hydroxylated α-Al2O3(0001) (15.3 bridging OH per nm²) with adsorbed NH3, 0.73 intact molecules per nm² / RPA@PBEsol//r²SCAN+rVV10 (remark: not checked against measurements) / adsorption energy (negative if bound) -0.34 eV
fluorine adatom on carbon-precovered molybdenum (110) (8.9 × 10¹⁴ C atoms/cm²), periodic surface cell of 1.12 square nanometres / r²SCAN+rVV10//rev-vdW-DF2 (remark: the same calculation in rev-vdW-DF2 missed its lab check on clean surfaces; the surface itself rearranges; the layer rearranges into a lower form than its reference; the layer has a lower arrangement that the search missed; may include a further rebuilding of the surface) / adsorption energy (negative if bound) -5.82 eV / change in adsorption energy from the clean surface (positive if weaker) -0.67 eV
adsorbed Al(Me-amd)(C2H5)2 on Al3Sc(111) with Al/Sc termination, Me-amd: N,N'-dimethylacetamidinate / rev-vdW-DF2 (remark: this method missed its lab check) / adsorption energy (negative if bound) -1.44 eV / formation energy (against Al(s), CH4(g), NH3(g) and H2(g)) 4.69 eV
EtSH adsorbed on chlorinated monoclinic HfO2(-111), with 2.3 terminal Cl and 6.9 bridging Cl per nm², 0.76 intact molecules per nm² / ωB97M-V//r²SCAN+rVV10 (remark: not checked against measurements) / adsorption energy (negative if bound) -0.46 eV
SiCl2* on Si-terminated TaSi2(10-12) / rev-vdW-DF2 (remark: this method missed its lab check) / adsorption energy (negative if bound) -2.00 eV / formation energy (against HCl(g), SiH4(g) and H2(g)) -2.20 eV
EtOH adsorbed on amorphous Si3N4 with 4.3 NH2 and 4.3 NH per nm², coverage 0.86 per nm², intact / HSE06-D3//r²SCAN+rVV10 (remark: not checked against measurements; one small patch, and a learned potential made the glass; the surface is metastable, as it has a lower form) / adsorption energy (negative if bound) -0.83 eV
H2O adsorbed on the O-precovered (10.7 nm⁻²), Al/Ni-terminated NiAl(110) surface, periodic surface cell of 0.94 square nanometres / RPBE//rev-vdW-DF2 (remark: the same calculation in rev-vdW-DF2 missed its lab check on clean surfaces; the surface itself rearranges) / adsorption energy (negative if bound) -0.82 eV / change in adsorption energy from the clean surface (positive if weaker) -0.63 eV
BF3 adsorbed on bare Ru(0001), coverage 0.99 per nm², intact / rev-vdW-DF2 (remark: the same calculation in r2SCAN+rVV10 missed its lab check) / adsorption energy (negative if bound) -0.08 eV
F2 on fluorinated wurtzite ZnO(10-10), surface F density 11.9 × 10¹⁴ cm⁻², 0.75 intact molecules per nm² / RPBE-D3//r²SCAN+rVV10 (remark: not checked against measurements; the surface is metastable, as it has a lower form; at best metastable, as a reacted form is lower in r2SCAN+rVV10) / adsorption energy (negative if bound) -0.05 eV
Zr(NMe2)4 adsorbed on Si(100)-(2×1), with one F on each dimer atom, 0.85 intact molecules per nm² / ωB97M-V//r²SCAN+rVV10 (remark: not checked against measurements; at best metastable, as a reacted form is lower in r2SCAN+rVV10) / adsorption energy (negative if bound) -1.68 eV
atomic F adsorbed on bare anatase TiO2(101), coverage 0.86 per nm² / rev-vdW-DF2//r²SCAN+rVV10 (remark: not checked against measurements) / adsorption energy (negative if bound) -2.05 eV / adsorption energy (against half a free F2 molecule) -0.87 eV
SiHF3 adsorbed on Ti5Si3(0001) exposing both Si and Ti atoms / r²SCAN+rVV10//rev-vdW-DF2 (remark: the same calculation in rev-vdW-DF2 missed its lab check; run without spin, with rev-vdW-DF2's change with spin added; the program warned about an electronic state) / adsorption energy (negative if bound) -2.10 eV / formation energy (against HF(g), SiH4(g) and H2(g)) -6.26 eV
SiH3(NMe2) adsorbed on bare Si0.5Ge0.5(100), with buckled dimers (p(2×2)), 0.82 intact molecules per nm² / rev-vdW-DF2//r²SCAN+rVV10 (remark: the same calculation in r2SCAN+rVV10 missed its lab check; one random arrangement of the alloy; at best metastable, as a reacted form is lower in r2SCAN+rVV10) / adsorption energy (negative if bound) -1.43 eV
HCl adsorbed on W(110), with half a layer of O in threefold hollows (2×1), coverage 0.88 per nm², intact / vdW-DF2 (remark: not checked against measurements; at best metastable, as a reacted form is lower in r2SCAN+rVV10) / adsorption energy (negative if bound) -0.26 eV
Hdmap adsorbed on Al-terminated θ-CuAl2(001), Hdmap: 1-dimethylamino-2-propanol / optB88-vdW//rev-vdW-DF2 (remark: the same calculation in rev-vdW-DF2 missed its lab check) / adsorption energy (negative if bound) -1.34 eV / formation energy (against CH4(g), H2O(g), NH3(g) and H2(g)) 3.14 eV
EtCOOH adsorbed on bare Ir(111), 0.98 intact molecules per nm² / r²SCAN+rVV10 (remark: this method missed its lab check) / adsorption energy (negative if bound) -1.06 eV
HCl adsorbed on a free monolayer of h-BN, coverage 0.74 per nm², intact / r²SCAN+rVV10 (remark: not checked against measurements) / adsorption energy (negative if bound) -0.19 eV
Hf(OiPr)4 adsorbed on bare β-Mo2N(001), coverage 0.69 per nm², intact / r²SCAN+rVV10 (remark: this method missed its lab check; counts from the monomer, though the vapour can be largely dimers; the surface is metastable, as it has a lower form) / adsorption energy (negative if bound) -4.82 eV
HCOOH adsorbed on amorphous SiO2 with 4.1 Si-CH3 per nm², coverage 0.69 per nm², intact / r²SCAN+rVV10 (remark: not checked against measurements; one small patch, and a learned potential made the glass; at best metastable, as a reacted form is lower in r2SCAN+rVV10) / adsorption energy (negative if bound) -0.55 eV
SiF3N(CH3)2 adsorbed on NiSi(111) exposing both Ni and Si atoms / RPBE//rev-vdW-DF2 (remark: the same calculation in rev-vdW-DF2 missed its lab check) / adsorption energy (negative if bound) 0.42 eV / formation energy (against CH4(g), NH3(g), SiH4(g), HF(g) and H2(g)) -1.23 eV
CH4 adsorbate on the (010) face of fluorinated β-Ga2O3, 2.9 terminal F/nm² and 8.7 bridging F/nm², 0.73 intact molecules per nm² / HSE06-D3//r²SCAN+rVV10 (remark: not checked against measurements; the surface is metastable, as it has a lower form) / adsorption energy (negative if bound) -0.22 eV
otherwise bare (001) surface of tetragonal β-Mo2N-type W2N with adsorbed TiCl4, 0.68 intact molecules per nm² / rev-vdW-DF2 (remark: the same calculation in r2SCAN+rVV10 missed its lab check; the surface is metastable, as it has a lower form) / adsorption energy (negative if bound) -4.80 eV
atomic F adsorbed on hydroxylated bixbyite In2O3(111), with 3.4 bridging OH per nm², 0.56/nm² coverage / r²SCAN+rVV10 (remark: not checked against measurements; the gap nearly closes, so it's sensitive to the cell and method) / adsorption energy (negative if bound) -2.36 eV / adsorption energy (against half a free F2 molecule) -1.50 eV
BCl3/graphene (freestanding), 0.77 intact molecules per nm² / RPBE-D3//r²SCAN+rVV10 (remark: not checked against measurements) / adsorption energy (negative if bound) -0.34 eV